Computed values

Within HSE06 hybrid DFT, LiSrP (P-6m2) (-2.4% biaxial strain in the (11-20) plane) is found to have a lattice constant a of 4.205 angstrom, a lattice parameter c of 4.138 angstrom, a mass density of 3.237 g/cm^3, an average nearest-neighbor distance of 2.664 angstrom, a shortest Sr–neighbor distance in the first coordination shell of 3.162 angstrom and a longest Sr–neighbour distance in the first coordination sphere of 3.227 angstrom.